Calculated properties

Hg3GeS2Se2 (Cmmm) (in the Pb3GeS2Se2 lattice) was studied in r²SCAN, where its mean density of states in a window of roughly ±0.2 eV centred on E_F equals 0.335 states/eV per atom. Within GGA-PBEsol, Cs3AgH4 (Imm2) (remark: doubtful) is found to have an electron effective mass m* of 0.73 m_e.